β-molybdenum digermanide (1 0 0) surface, 9.9 Å thin film
functional: HSE
density of states within about 0.2 eV of the Fermi level: 0.444 states/eV per atom

monoclinic As1 Ga6 P5 (P2), point defect V_Ga⁰ (next to 1 As and 3 P), 24 atoms per supercell
functional: r²SCAN
calculated widest gap near the Fermi level: 1.436 eV
calculated gap between filled and empty levels: 0.000 eV